Formula, Case, Theory, Remark, Ionisation energy [eV]
germanium carbide (GeC), atomically thin sheet, rev-vdW-DF2, -, 5.0
Sb2SeTe2, sheet, PBEsol+D3(BJ), doubtful, 5.3
hafnium disulfide (HfS₂), "atomically thin sheet, two layers, parallel, S over S", PBE+D3(BJ), -, 6.3
WSe2, "sheet, two layers, parallel, Se over Se", GGA-PBE, -, 5.0